Computed values

Task: estimate the r2SCAN-L result for Cd4AsPAt2 [#82].
Answer: volume per atom 34.5 A^3/atom

Q: What does DFT-PBEsol give for Ga3BP4 [#25] (remark: without LO-TO splitting)?
A: The top zone-centre optical mode is 657 1/cm.

Q: What does HSE12s give for Ag2CuSnS4 [#82]?
A: The calculated band-gap energy is 0.00 eV.

Q: What does MACE-MPA-0 (machine-learned potential) give for LiFeO2 [C2/m]?
A: The volume per atom is 9.8 A^3/atom.

Task: estimate the B3PW91 result for CsLiZrF6 [#149].
Answer: calculated minimum direct energy gap 9.395 eV

Q: What does evGW0@r2SCAN give for Cs2AgCl [P4/mmm]?
A: The calculated minimum direct energy gap is 3.005 eV.

Task: estimate the DFT-PBEsol result for SnMg3O4 [#115].
Answer: lowest q = 0 optical phonon frequency ν_opt (minus sign if imaginary) -112.8 1/cm

Task: estimate the DFT-PBEsol result for SrSnS2 [R-3m] (on the lattice of SrPbS2).
Answer: calculated band-gap energy 1.21 eV

Q: What does hybrid DFT (HSE06) give for MoIrGe [F-43m]?
A: The C44 is 79.61 GPa, the νH is 0.367, the polycrystalline longitudinal sound velocity is 5.208 km/s, the transverse sound velocity vt of the polycrystalline aggregate is 2.390 km/s and the Debye temperature ΘD from the average sound velocity is 312.4 K.

Q: What does DFT (r2SCAN) give for Sn2GePb9 [#156]?
A: The calculated band-gap energy is 0.00 eV.

Task: estimate the DFT (r2SCAN) result for Zn3CdSSe2Te [Pm].
Answer: electron effective mass m* 0.13 m0

Q: What does vdW-DF2 give for AgGa2AsTe2 [#119]?
A: The volume per atom is 31.9 A^3/atom.

Task: estimate the RS-DDH result for Tl2ICl [#38].
Answer: calculated band-gap energy 2.56 eV

Task: estimate the DFT (r2SCAN) result for ZrAgGa2 [#123] (biaxial ε∥ = -1.5%, (001) plane).
Answer: lattice strain Δd/d0 of the (001) planes 1.351 %

Q: What does HISS give for VPd2Pt [P4/mmm]?
A: The lowest q = 0 optical phonon frequency ν_opt (minus sign if imaginary) is 126.2 1/cm.

Q: What does MACE-MPA-0 (machine-learned potential) give for PdAg [#187]?
A: The volume per atom is 16.5 A^3/atom.

Q: What does DFT-PBEsol give for Ta5Al [#65]?
A: The Debye temperature ΘD from the average sound velocity is 266.4 K.

Q: What does rSCAN give for TiFe2Sn [Fm-3m] (on the lattice of TiRu2Sn) (remark: doubtful)?
A: The D(E) averaged from about 0.2 eV below to about 0.2 eV above EF is 1.164 states/eV per atom, the Fermi velocity averaged over the Fermi surface is 1.817 10⁵ m/s, the spin polarisation near the Fermi level is -66.44 % and the highest spin moment of any atom is 2.570 μ_B.

Task: estimate the HSE06+D3 result for Al2S2ClBr [#8] (+2.4% equibiaxial strain in (010), other strain components zero).
Answer: nearest-neighbor distance averaged over all atoms 2.207 Å, shortest Br–neighbor distance in the first coordination shell 2.241 Å and maximum distance from Br to its first-shell neighbors 2.241 Å

Q: What does hybrid DFT (HSE06) give for Ta10MoW [#2]?
A: The volume per atom is 17.7 A^3/atom.

Task: estimate the hybrid DFT (HSE06) result for CdMg2Se2Te [Cmc21].
Answer: calculated minimum direct energy gap 2.778 eV

Task: estimate the DFT-PBEsol result for Mg2In [#71].
Answer: unit cell dimension a 3.232 Å, b lattice parameter 4.467 Å, unit-cell parameter c 9.292 Å, density ρ 4.046 g/cc and nearest-neighbor distance averaged over all atoms 3.086 Å

Task: estimate the DFT (r2SCAN) result for CdAt3 [#5].
Answer: lowest q = 0 optical phonon frequency ν_opt (minus sign if imaginary) 22.30 1/cm, ⟨ε∞⟩ 5.358 and zero-frequency electronic refractive index (directional average) 2.315

Q: What does MEAM (force field) give for Co2Fe3 [#12] (+2.4% equibiaxial strain in (001), other strain components zero)?
A: The strain energy Es is 19.00 meV per atom and the mean in-plane stress σ∥ (positive = tensile) is 10.31 GPa.

Q: What does HSEsol give for WGe5C6 [#21] (at a pressure of 6 GPa)?
A: The D(E) averaged from about 0.4 eV below to about 0.4 eV above EF is 0.264 states/eV per atom.

Q: What does optB88-vdW give for Li2TeI6 [P-31m]?
A: The heat of formation is -1.02 eV per atom.

Q: What does DFT-PBEsol give for MgCuAs [#194]?
A: The D(E) averaged from about 0.2 eV below to about 0.2 eV above EF is 0.090 states/eV per atom, the polycrystalline shear modulus in the Voigt-Reuss-Hill approximation is 22.61 GPa, the E_VRH is 61.87 GPa, the C11 is 166.4 GPa, the C12 is 105.5 GPa and the C13 is 36.77 GPa.

Q: What does PET-OMAD-S (machine-learned potential) give for Mg3MoP4 [#31] (uniaxial [100] strain of -0.5%)?
A: The lowest q = 0 optical phonon frequency ν_opt (minus sign if imaginary) is 47.59 1/cm.

Task: estimate the r2SCAN+SOC result for Ga5N2P2As [R3m].
Answer: D(E) averaged from about 0.2 eV below to about 0.2 eV above EF 0.049 states/eV per atom

Q: What does AM05 give for Ba4PI4Br [C2/m]?
A: The calculated band-gap energy is 1.70 eV.

Q: What does DFT-PBEsol give for CdZnGeS4 [#82]?
A: The ε(0) is 9.8.

Q: What does DFT (r2SCAN) give for Ba2ZnTe2F2 [#115] (strained +2.25% in shear between [001] and [100])?
A: The ε(0) is 12.1.